DFT results

MACE-MPA-0 (machine-learned potential) gives Cu5O8 (F-43m) a cell volume per atom of 10.9 Å³/atom.
MACE-MPA-0 (machine-learned potential) gives ordered Sr0.5Ca1.5PdNiAs4 (Cm) a cell volume per atom of 20.4 Å³/atom.
PBEsol gives Ag7Cu2 (C2/m) a cell volume per atom of 15.5 Å³/atom.
MACE-MPA-0 (machine-learned potential) predicts that TaNb5Ru6 (Immm) has a cell volume per atom of 16.2 Å³/atom.
PET-OMat-S (machine-learned potential) predicts that Mo12CoIr3 (Fm-3) has a cell volume per atom of 15.2 Å³/atom.
r²SCAN gives La3ZnN (R-3c) a cell volume per atom of 25.8 Å³/atom.
HSE06 predicts that CsCaHClF (Pmmm) has a cell volume per atom of 24.4 Å³/atom.
r2SCAN+D3(BJ) gives Zr3TaTe8 (R-3m) a cell volume per atom of 30.6 Å³/atom.